Task: estimate the r2SCAN+rVV10 result for Fr2Rb2CuO2 [C2/m].
Answer: CIE 1976 lightness 29, color coordinate a* 2, yellowness (b*) -9 and colour coordinate C* (CIELAB) 9

Q: What does r²SCAN give for tetragonal Sc₂FeIr₅B₂ [P4/mbm]?
A: The CIE 1976 lightness is 78, the color coordinate a* is -1, the yellowness (b*) is 2 and the colour coordinate C* (CIELAB) is 2.

Task: estimate the r²SCAN result for orthorhombic Na₄Zn₂SnGe [Amm2].
Answer: CIE 1976 lightness 79, color coordinate a* -2, yellowness (b*) -3 and colour coordinate C* (CIELAB) 3

Task: estimate the r²SCAN result for tetragonal Hf₂FeRh [P4/mmm].
Answer: CIE 1976 lightness 73, color coordinate a* 2, yellowness (b*) 1 and colour coordinate C* (CIELAB) 2

Q: What does r2SCAN+rVV10 give for orthorhombic Hf₂GaTe [Cmcm]?
A: The CIE 1976 lightness is 69, the color coordinate a* is 0.00, the yellowness (b*) is 1 and the colour coordinate C* (CIELAB) is 1.

Task: estimate the r²SCAN result for hexagonal V₄ZnGeC₂ [P-6m2].
Answer: CIE 1976 lightness 77, color coordinate a* 4, yellowness (b*) 5 and colour coordinate C* (CIELAB) 6

Task: estimate the r²SCAN result for orthorhombic Ir₂Al₅ [Cccm].
Answer: CIE 1976 lightness 74, color coordinate a* -2, yellowness (b*) 2 and colour coordinate C* (CIELAB) 3

Task: estimate the r²SCAN result for rhombohedral IrPtCu₂ [R-3m].
Answer: CIE 1976 lightness 85, color coordinate a* 1, yellowness (b*) 4 and colour coordinate C* (CIELAB) 4

Q: What does r²SCAN give for orthorhombic MgNiAl₃ [Pnma]?
A: The CIE 1976 lightness is 85, the color coordinate a* is 1, the yellowness (b*) is 2 and the colour coordinate C* (CIELAB) is 2.

Task: estimate the r²SCAN result for hexagonal Mg₂RhGe [P6₃/mmc].
Answer: CIE 1976 lightness 80, color coordinate a* -3, yellowness (b*) 7 and colour coordinate C* (CIELAB) 8

Task: estimate the r²SCAN result for monoclinic LaZn₁₁Al [C2/m].
Answer: CIE 1976 lightness 89, color coordinate a* -2, yellowness (b*) 1 and colour coordinate C* (CIELAB) 2

Task: estimate the r2SCAN+rVV10 result for orthorhombic AuGeTe [Pmn2₁].
Answer: CIE 1976 lightness 77, color coordinate a* -3, yellowness (b*) 0.00 and colour coordinate C* (CIELAB) 3